compound & system & method & metastable donor level (1+/0) above E$_v$ [eV] & metastable acceptor level (0/1-) above E$_v$ [eV] & metastable triple acceptor level (2-/3-) above E$_v$ [eV] \\
\hline
ferroelectric orthorhombic HfO$_2$ & Si-Ta pair (SiHf–TaHf) & r²SCAN & 4.03 & 4.05 & 4.68 \\